SiN2 in Pa-3, +2.4% biaxial strain in the (001) plane by DFT (LDA) -> lowest optical phonon at the zone centre (negative if imaginary) 387.0 cm⁻¹, mean electronic relative permittivity 5.594, long-wavelength refractive index (mean over directions) 2.365
HgGa4P4Se in R3m, +0.75% biaxial strain in the (0001) plane by DFT-HSE06 -> calculated band gap 1.63 eV